Calculations on the removal of one surface atom as SiH4(g) on Si(111):H (one H atop each top-layer Si atom) at an added H coverage of 6.9 per nm² (lateral cell area of 1.15 nm²) with rev-vdW-DF2//r2SCAN+rVV10 (remark: not checked against measurements; a rebuilt layer, which a real surface needn't reach; an upper bound) yield a removal energy (at the easiest site found, with any ligands taken from the surface) of 1.18 eV.

Calculations on the removal of one surface atom as SiCl(g) on 2×1 dimer-reconstructed (100) face of Si<sub>0.5</sub>Ge<sub>0.5</sub>, with one Cl bonded to each dimer atom, once it has adsorbed 6.5 × 10¹⁴ O cm⁻² (lateral cell area of 1.23 nm²) with rev-vdW-DF2//r2SCAN+rVV10 (remark: not checked against measurements; a rebuilt layer, which a real surface needn't reach; an upper bound; one random arrangement of the alloy) yield a removal energy (at the easiest site found, with any ligands taken from the surface) of 4.91 eV.

With rev-vdW-DF2//r2SCAN+rVV10, we obtain for the removal of one surface atom as AlCl(g) on Al(110) + 1.1 Cl/nm² (adsorbed on the bare surface) (lateral cell area of 0.90 nm²) (remark: not checked against measurements; an upper bound) a removal energy (at the easiest site found, with any ligands taken from the surface) of 2.03 eV.

With rev-vdW-DF2//r2SCAN+rVV10, we obtain for the removal of one surface atom as Cu(g) on Cu(100) + 1.0 I/nm² (adsorbed on the bare surface) (lateral cell area of 1.01 nm²) (remark: not checked against measurements; an upper bound) a removal energy (at the easiest site found, with any ligands taken from the surface) of 4.02 eV.

With RPBE//r2SCAN+rVV10, we obtain for the removal of one surface atom as HfCl4(g) on amorphous HfO<sub>2</sub> surface with an initial OH density of 6.7 nm⁻², after uptake of 6.7 HCl nm⁻² (lateral cell area of 1.20 nm²) (remark: not checked against measurements; a rebuilt layer, which a real surface needn't reach; an upper bound; one patch of a glass that a learned potential made) a removal energy (at the easiest site found, with any ligands taken from the surface) of 0.67 eV.